Simulation summary

| Compound | Symmetry | Functional | Energy of formation [eV/atom] |
|---|---|---|---|
| Sr3Mg2As4 | C2/m, No. 12 | rev-vdW-DF2 | -0.99 |
| K2MgZrS4 | P2/m | WC | -1.51 |